{"compound": "5-layer stack of MoS2 in AbA BcB AbA BcB CaC stacking", "system": "registry given bottom first, anions in caps", "method": "DFT (LDA)", "remark": "not checked against measurements", "out-of-plane distance between the interfacial atomic planes of layers 1 and 2 from the bottom [Å]": 2.889, "out-of-plane distance between the interfacial atomic planes of layers 2 and 3 from the bottom [Å]": 2.900, "out-of-plane distance between the interfacial atomic planes of layers 3 and 4 from the bottom [Å]": 2.900, "out-of-plane distance between the interfacial atomic planes of layers 4 and 5 from the bottom [Å]": 2.890}